Calculated properties

| Crystal | Symmetry | System | Method | Remark | Result |
|---|---|---|---|---|---|
| Si | Fd-3m | Ta on Si's site at the perfect 60° dislocation, Burgers vector 1/2⟨110⟩, line along ⟨110⟩, glide plane (111), core structure: glide set, with a 5/7 ring and its core atoms paired along the line, one defect per 15.4 Å of line | DFT-r2SCAN | - | dNN(Ta) at the dislocation core, q = +1 2.49 Å; net atomic charge of Ta at the dislocation core from Löwdin population analysis, charge state +1 0.37 e; distance from the dislocation core center to the most stable site, q = +1 1.6 Å; percentage excess in Voronoi volume, in the pristine core, at its preferred site in charge state +1 2.6 % |
| Au | Fm-3m | Ta on Au's site at the 1/2⟨110⟩ 60° dislocation, Burgers vector 1/2⟨110⟩, line along ⟨110⟩, glide plane (111), one defect per 8.7 Å of line | DFT-PBEsol | - | shortest bond length of Ta at the dislocation core 2.76 Å; Löwdin charge on Ta at the dislocation core -0.15 e; lowest-energy site to core center distance 1.3 Å; excess Voronoi cell volume at its preferred segregation site in the solute-free core -0.9 % |
| an extra Ta atom in amorphous Al2O3 | - | charge +4, mean over cells' lowest sites | DFT-r2SCAN | this method missed its lab check; a learned potential made the glass | minimum interatomic distance to Ta 1.93 Å |